Calculated properties

Compound; Space group; System; Functional; Remark; Result
Ni2Al3; P-3m1; interstitial F, most stable site, F next to 2 Al, host Ni displaced off the lattice sites, F taken from HF with release of H2; r²SCAN+rVV10 on rescaled r²SCAN geometries; not checked against measurements; "solution energy (without zero-point energy) 0.14 eV; solution energy (with zero-point energy from r2SCAN) 0.08 eV"
Ge atom inserted into amorphous SiOCN containing 11% H; -; q = +2 e, Fermi level in mid-gap, arithmetic mean over the global-minimum sites of the cells; HSE06 on r²SCAN geometries; "not checked against measurements; the glass is a bond-switching model"; solution energy (against a free Ge atom) -0.23 eV
amorphous La2Si2O7 with one added Ga atom; -; q = +1 e, Fermi level in mid-gap, arithmetic mean over the global-minimum sites of the cells; DD-PBE0 on r²SCAN geometries; "not checked against measurements; a learned potential made the glass"; solution energy (against a free Ga atom) -2.33 eV
ZrC; Fm-3m, #225; Li interstitial (Li_i); PBEsol on r²SCAN geometries; not checked against measurements; solution energy (against bulk Li) 3.22 eV
AuAl2; Fm-3m, #225; Al-site W (W_Al), chemical potentials bounded by the elemental phases or spontaneous vacancy formation, competing compounds not considered; RPBE on r²SCAN geometries; not checked against measurements; "solution energy (Au-rich, W from bulk W) 2.61 eV; solution energy (Al-rich, W from bulk W) 3.24 eV"
VN; P-6m2; Ge on N's site; optB86b-vdW on r²SCAN geometries; not checked against measurements; solution energy (against bulk Ge and N2) 7.65 eV
NbAl3; I4/mmm, #139; Nb-site Na (Na_Nb), chemical potentials bounded by the elemental phases or spontaneous vacancy formation, competing compounds not considered; DFT-r2SCAN; not checked against measurements; "solution energy (Nb-rich, Na from bulk Na) 3.38 eV; solution energy (Al-rich, Na from bulk Na) 1.45 eV"
Ru2Al3; I4/mmm, #139; Ru-site Zn (Zn_Ru); optB86b-vdW on r²SCAN geometries; not checked against measurements; solution energy (against bulk Zn and bulk Ru) 1.56 eV
isolated Co atom dissolved interstitially in an amorphous Si-rich SiN:H dielectric (H atomic fraction 13%); -; charge state 0, averaged over the lowest-energy site in each cell; HSE06 on r²SCAN geometries; "not checked against measurements; the glass is a bond-switching model; the glass settled further in some cells"; solution energy (against a free Co atom) -2.30 eV
RhSi; Pnma; K on Si's site, rich limits set by the pure elements or spontaneous vacancies, ignoring other compounds; optB86b-vdW on r²SCAN geometries; not checked against measurements; "solution energy (Rh-rich, K from bulk K) 3.68 eV; solution energy (Si-rich, K from bulk K) 5.25 eV"
Ta2AlC; P6_3/mmc, #194; C-site Sb (Sb_C); PBEsol on r²SCAN geometries; not checked against measurements; solution energy (against bulk Sb and diamond) 8.77 eV
amorphous Ta3N5 with one added Mo atom; -; q = +5 e, Fermi level in mid-gap, arithmetic mean over the global-minimum sites of the cells; DD-PBE0 on r²SCAN geometries; "not checked against measurements; a learned potential made the glass"; solution energy (against a free Mo atom) -8.43 eV